{"compound": "chromium thorium sulfide (CrThS₃)", "space_group": "Pnma", "method": "DFT (r2SCAN)", "crystal density [g/cm3]": 6.07, "decomposition energy ΔE_d (compound minus competing phases) [meV/atom]": -8, "cohesive energy (E_coh) [eV atom⁻¹]": 5.41}
{"compound": "intermetallic Ta₆AlBi (1 1 1)", "space_group": "F4₁32", "method": "DFT (r2SCAN)", "surface energy [J/m^2]": 1.7}
{"compound": "GeSb₂Zn (1 1 1)", "space_group": "P2₁/c", "method": "r2SCAN+rVV10", "surface energy [J/m^2]": 0.4}
{"compound": "bismuth manganese oxide (BiMnO₃)", "space_group": "P2₁/m", "method": "r2SCAN+U", "cell volume per atom [A^3/atom]": 14}